Compound	Space group	Functional	Result
F11 H2 K1 Ti2	P-1, #2	r²SCAN shifted to the HSE06 gap	index of refraction at 589 nm along a principal axis tilted 36° from a 1.49; index of refraction at 32° to the b-axis for a wavelength of 589 nm 1.50; principal refractive index at 589 nm (axis inclined 47° to c) 1.51
Na3Bi	P-3c1	r²SCAN+rVV10 shifted to the HSE06 gap	refractive index perpendicular to the c axis at 589 nm 3.85; refractive index at 589 nm for light polarized along c 4.59
Ba1 Ca1 Si1	P4/nmm, #129	r²SCAN shifted to the HSE06 gap	refractive index perpendicular to the c axis at 589 nm 4.17; refractive index at 589 nm for light polarized along c 5.23
Cd1 H1 K2 Sb1	P2_1/m, #11	r²SCAN+rVV10 shifted to the HSE06 gap	index of refraction at 589 nm along a principal axis tilted 43° from a 2.64; principal refractive index at 589 nm (axis inclined 25° to c) 3.09; index of refraction along b at a wavelength of 589 nm 3.47
Au1 Br1 I2 Rb4	P2/m, #10	r²SCAN+rVV10 shifted to the HSE06 gap	index of refraction at 589 nm along a principal axis tilted 4° from a 1.84; refractive index (589 nm, nearly ⊥ ab plane) 1.85; index of refraction along b at a wavelength of 589 nm 1.85
Br8 Pu1 Sr2 Tl1	P2/m, #10	r²SCAN+rVV10 shifted to the HSE06 gap	principal refractive index at 589 nm (axis inclined 21° to c) 1.78; index of refraction at 589 nm along a principal axis tilted 21° from a 1.80; index of refraction along b at a wavelength of 589 nm 1.82
Br1 Po1	C2/m, #12	r²SCAN shifted to the HSE06 gap + spin-orbit coupling	index of refraction along b at a wavelength of 589 nm 3.00; refractive index at 589 nm for light polarized along c 3.50; refractive index along a* (λ = 589 nm) 4.50
Tl4InBr7	C2/m	r²SCAN+rVV10 shifted to the HSE06 gap	index of refraction along b at a wavelength of 589 nm 2.19; principal refractive index at 589 nm (axis inclined 52° to c) 2.24; index of refraction at 589 nm along a principal axis tilted 23° from a 2.27
Cu1 K1 Na2 O2	I4mm, #107	r²SCAN shifted to the HSE06 gap	refractive index perpendicular to the c axis at 589 nm 1.77; refractive index at 589 nm for light polarized along c 1.82
Cd1 F6 Li1 Ru1	P-31c, #163	r²SCAN shifted to the HSE06 gap	refractive index perpendicular to the c axis at 589 nm 1.63; refractive index at 589 nm for light polarized along c 1.60
Br2 Cl2 U1	C2/m, #12	r²SCAN+rVV10 shifted to the HSE06 gap	principal refractive index at 589 nm (axis inclined 44° to c) 1.88; index of refraction along b at a wavelength of 589 nm 1.92; index of refraction at 589 nm along a principal axis tilted 41° from a 2.05
Al4 Ca1 O11 Si2	Cc, #9	r²SCAN shifted to the HSE06 gap	principal refractive index at 589 nm (axis inclined 3° to c) 1.74; refractive index at 589 nm nearly parallel to a* 1.76; index of refraction along b at a wavelength of 589 nm 1.76
C8H12BiCu2I5N4	P-1, #2	r²SCAN shifted to the HSE06 gap + spin-orbit coupling	principal refractive index at 589 nm (axis inclined 4° to c) 2.17; index of refraction at 24° to the b-axis for a wavelength of 589 nm 2.23; index of refraction at 589 nm along a principal axis tilted 15° from a 2.52
F6 Hg3 O2 Ru1	P-3m1, #164	r²SCAN+rVV10 shifted to the HSE06 gap	refractive index perpendicular to the c axis at 589 nm 1.90; refractive index at 589 nm for light polarized along c 1.74
I1 Se1 V1	I-4m2, #119	r²SCAN+rVV10 shifted to the HSE06 gap	refractive index perpendicular to the c axis at 589 nm 3.15; refractive index at 589 nm for light polarized along c 2.84
As1 Au2 Fr1	Cmcm, #63	r²SCAN+rVV10 shifted to the HSE06 gap	RI at 589 nm (along a) 4.00; index of refraction along b at a wavelength of 589 nm 2.70; refractive index at 589 nm for light polarized along c 2.90
Na4 Np3 Pu1 S8	R-3m, #166	r²SCAN shifted to the HSE06 gap	refractive index perpendicular to the c axis at 589 nm 2.77; refractive index at 589 nm for light polarized along c 2.29
Bi1 P2 Rb1 S6	P2_1, #4	r²SCAN shifted to the HSE06 gap + spin-orbit coupling	index of refraction at 589 nm along a principal axis tilted 21° from a 2.77; index of refraction along b at a wavelength of 589 nm 2.82; principal refractive index at 589 nm (axis inclined 24° to c) 2.84
ordered Cs0.5Rb1.5AuP	Pm, #6	r²SCAN+rVV10 shifted to the HSE06 gap	index of refraction at 589 nm along a principal axis tilted 31° from a 2.49; principal refractive index at 589 nm (axis inclined 49° to c) 3.38; index of refraction along b at a wavelength of 589 nm 3.47
As6 Ba1 O24 Zr4	R-3, #148	r²SCAN shifted to the HSE06 gap	refractive index perpendicular to the c axis at 589 nm 1.72; refractive index at 589 nm for light polarized along c 1.75
ordered FeI2.5Br0.5	P1, #1	r²SCAN+U+rVV10 shifted to the HSE06 gap	principal refractive index at 589 nm (axis inclined 51° to c) 2.63; index of refraction at 589 nm along a principal axis tilted 38° from a 2.74; index of refraction at 16° to the b-axis for a wavelength of 589 nm 3.26
C6H16N2O10Te2V2	P-1, #2	r²SCAN+rVV10 shifted to the HSE06 gap	refractive index (589 nm, nearly ⊥ ab plane) 1.85; index of refraction at 589 nm along a principal axis tilted 15° from a 1.93; index of refraction at 19° to the b-axis for a wavelength of 589 nm 2.00
As4 Mg1	P4_12_12, #92	r²SCAN shifted to the HSE06 gap	refractive index perpendicular to the c axis at 589 nm 4.06; refractive index at 589 nm for light polarized along c 3.95
K3 O6 Se2 Tl1	P-3, #147	r²SCAN shifted to the HSE06 gap	refractive index perpendicular to the c axis at 589 nm 1.88; refractive index at 589 nm for light polarized along c 1.76
Bi1 Na4 S8 Y3	R-3m, #166	r²SCAN shifted to the HSE06 gap	refractive index perpendicular to the c axis at 589 nm 2.54; refractive index at 589 nm for light polarized along c 2.36
F4 Sb1	P2_1/c, #14	r²SCAN+rVV10 shifted to the HSE06 gap	refractive index at 589 nm nearly parallel to a* 1.56; index of refraction along b at a wavelength of 589 nm 1.60; principal refractive index at 589 nm (axis inclined 3° to c) 1.61
F6 Pu1 Rh1	R-3, #148	r²SCAN shifted to the HSE06 gap	refractive index perpendicular to the c axis at 589 nm 1.93; refractive index at 589 nm for light polarized along c 2.04
Bi2 Pb1 Rb2 Sn1	P3m1, #156	r²SCAN+rVV10 shifted to the HSE06 gap	refractive index perpendicular to the c axis at 589 nm 4.21; refractive index at 589 nm for light polarized along c 2.98
Cl4 Fe1 Rb1	Pnma, #62	r²SCAN+U+rVV10 shifted to the HSE06 gap	RI at 589 nm (along a) 1.79; index of refraction along b at a wavelength of 589 nm 1.77; refractive index at 589 nm for light polarized along c 1.78
Bi2 O1 S2	Cmc2_1, #36	r²SCAN shifted to the HSE06 gap + spin-orbit coupling	RI at 589 nm (along a) 4.77; index of refraction along b at a wavelength of 589 nm 4.31; refractive index at 589 nm for light polarized along c 3.92
Ag1 O6 P2	Cmcm, #63	r²SCAN shifted to the HSE06 gap	RI at 589 nm (along a) 3.26; index of refraction along b at a wavelength of 589 nm 3.06; refractive index at 589 nm for light polarized along c 1.62
Cs2SnGe3O9	P63/m	r²SCAN shifted to the HSE06 gap	refractive index perpendicular to the c axis at 589 nm 1.74; refractive index at 589 nm for light polarized along c 1.77